crystal	space group	case	functional	remark	result
the aqueous conversion of [Ga(C3H6NO2)(H2O)4]²⁺ (octahedral, singlet, ligand bound by 1 amine N and 1 carboxyl O) to [Ga(C3H7NO2)(OH)(H2O)4]²⁺ (octahedral, singlet, ligand bound by 1 carboxyl O, protonated at amine N)	-	balanced by liquid water; ligand, in any protonation state: L-alaninate	PBE0-D3(BJ)/SMD//B3LYP-D4 with no outer waters	not checked against measurements	standard Gibbs free energy change at 25 °C 4.2 kJ mol⁻¹
[CrCl5(H2O)]2− in water	-	octahedral, spin multiplicity 4	B3LYP-D4/C-PCM with 12 explicit outer waters	-	d_avg(Cr–Cl) 2.394 Å; mean chromium–oxygen distance for inner-sphere water ligands 2.021 Å; no. of H-bonds donated to outer H₂O 2; number of H-bonds accepted by the solute from the outer waters 9
calcium disilicide	R-3m, No. 166	Si interstitial (Si_i)	PBEsol + defect scattering theory	not checked against measurements; another form may be the real one	average residual resistivity per at.% over crystal directions, dilute limit 21.9 μΩ cm per at.%
SiHCl3 adsorbed on Si0.5Ge0.5(100)-(2×1), with one H on each dimer atom	-	coverage 0.82 per nm², intact	rev-vdW-DF2//r2SCAN+rVV10	not checked against measurements; one random arrangement of the alloy	E_ads (negative for stable adsorption) -0.31 eV
pair of neutral Zn and Os atoms in vacuum	-	head-on approach along the lowest potential curve found, at the stated c.m. energy	scalar-relativistic Hartree-Fock	not checked against measurements	minimum interatomic separation R_min in a collision at 300 eV 0.879 Å; minimum interatomic separation R_min in a collision at 1000 eV 0.659 Å; minimum interatomic separation R_min in a collision at 3000 eV 0.4849 Å
4H-silicon carbide	-	C-site Te (TeC), 1×10²⁰ cm⁻³ neutral defects on carbon k sites in 4H, relaxation time approximation at 300 K	HSE06 (partly with r2SCAN force constants) + T-matrix and Boltzmann transport	the same calculation in r2SCAN missed its lab check; from a small supercell, whose images affect the defect strongly	vibrational frequency below which modes carry 50% of the phonon heat flux 2.4 THz; phonon mean free path ℓ at which the normalised accumulated κ is 50% 840 nm
amorphous Al2O3 film surface with an areal OH density of 7.2/nm²	-	reaction Mo(C6H6)2 → Mo(C6H6)* + C6H6 at a full inhibitor layer of acetylacetone (enol) (bound by Hacac + OH* → C5H7O2* + H2O; 3.6 per nm²), less one molecule per cell,, 1.11 nm² slab cell, gas phase at 10 Pa	transition-state theory on rev-vdW-DF2//r2SCAN+rVV10	not checked against measurements; a lower path may exist; a structure isn't fully relaxed; from a constrained structure, not a true saddle; one patch of a glass that a learned potential made; the constraint may raise the top; the slab has a lower form; the true top may be higher; with estimated vibrations	log10 of the net rate per site in s⁻¹ at 150 °C, ignoring competing reactions -23.7; log10 of the net rate per site in s⁻¹ at 250 °C, ignoring competing reactions -19.0; log10 of the net rate per site in s⁻¹ at 350 °C, ignoring competing reactions -15.8
surface reaction cyclo[CH(O)CHCHCHCHCH](ads) → cyclo[CCHCH(O)CHCHCH](ads) + H(ads) on Ir(211)	-	-	harmonic transition-state theory on rev-vdW-DF2	this method missed its lab check on barriers	log10 of the rate constant of the forward reaction in s⁻¹ at 200 °C 6.2; log10 of the rate constant of the forward reaction in s⁻¹ at 300 °C 7.3; log10 of the rate constant of the forward reaction in s⁻¹ at 400 °C 8.2; log10(k_rev/s⁻¹) at 300 °C, per site at unit coverages 8.2
bixbyite indium(III) oxide	Ia-3, No. 206	O-site H (HO)	HSE	-	dNN(H–In) at q = +1 2.07 Å; displacement of H from the lattice site in charge state +1 0.17 Å
gas-phase dissociative ionization e⁻ + SiH3(NEt2) → SiH3 + NEt2⁺ (rearranged) + 2 e⁻	-	-	B2GP-PLYP-D3(BJ)//ωB97X-D3(BJ)	not checked against measurements	minimum energy thermochemically required for the reaction at 0 K 8.81 eV
F_O defect in a-In-Ga-Zn-O with a cation ratio of In:Ga:Zn = 2:1:1	-	first shell of the O site before the defect is introduced: Ga at 1.87 Å, In at 2.10 and 2.25 Å	HSE	a learned potential made the glass; not checked against measurements; one site in one model	energy of reaction of ½F2 with the oxygen vacancy of charge 0 to give a filled site of charge +1 (Fermi level at the bottom of the conduction band, negative if energetically favourable) -4.63 eV; energy of reaction of ½F2 with the oxygen vacancy of charge +2 to give a filled site of charge +1 (Fermi level at the bottom of the conduction band, negative if energetically favourable) -4.36 eV
clean Ru(0001)	-	reaction RuO4 → RuO3* + O* at a full inhibitor layer of hexanethiol (bound by HexSH → C6H13S* + ½ H2; 5.7 per nm²), less one molecule per cell,, slab cell with a surface area of 1.57 nm²	r2SCAN+rVV10	not checked against measurements; an unconfirmed saddle	transition-state energy relative to the separated reactants -4.21 eV; activation barrier relative to the adsorbed state 0.03 eV; inhibitor-induced shift in transition-state energy (inhibited minus uninhibited surface, each at its best site) 1.06 eV
amorphous InGaZnO4 generated with a cooling rate of 270 K/ps	-	13 O atoms (those within 4 Å of the defect) at an O vacancy holding one H (charge -1; as H on metal; the missing O was bonded to 2 In and 1 Zn; nearest metals In at 1.9 Å, In at 2.0 Å, In at 2.6 Å, Ga at 3.2 Å and Ga at 3.3 Å)	r²SCAN	not checked against measurements; a learned potential made the glass; metals trap two of the electrons, and in HSE06 such forms are almost never as stable as charge +1; includes a lasting rearrangement of the glass; without the cell's charged background, about 0.2 eV higher per unit of positive charge	mean O 1s ΔBE (initial state, same atoms, defective minus defect-free) 0.18 eV
pristine TiN(100)	-	reaction [C5H9O2]* + Ru(tmm)(CO)3 → [C5H9O2]Ru(tmm)(CO)2* + CO (Ru(tmm)(CO)3 = tricarbonyl(trimethylenemethane)ruthenium) at a full inhibitor layer of pivalic acid (bound by tBuCOOH → C5H9O2* + ½ H2; 3.9 per nm²), less one molecule per cell,, slab cell with a surface area of 1.78 nm²	r2SCAN+rVV10	not checked against measurements; from a constrained structure, not a true saddle	transition-state energy relative to the separated reactants 5.20 eV; activation barrier relative to the adsorbed state 5.66 eV
O at the Cu(111)/bcc Ta(110) coincidence interface	-	Γ = 1/0.78 atoms/nm², 14:10 interface supercell, twisted by 10.2°, Ta lattice strained 3.1% and -2.7%	r²SCAN	not checked against measurements; an idealized interface, with no sites tried inside the Ta; the conductor would break within itself first	free-surface segregation energy from an interstitial site in bulk Cu (negative if bound) (solute on the Ta fracture surface) -5.20 eV
rearranged form of amorphous SiO2 with F	-	one impact of a neutral 25 eV Ar atom, incident along the normal, aimed at a point 0.1 Å from the middle of the widest gap between the top atoms, on a line that passes 1.84 Å from F 0.5 Å below the top and 1.56 Å from O 1.2 Å below the top, slab at 0 K, depths below the host's highest atom, negative above it	r2SCAN molecular dynamics	the total energy wasn't well conserved; one trajectory, not a mean; a learned potential made the glass	E_kin,proj(t = 482.4 fs) 0.58 eV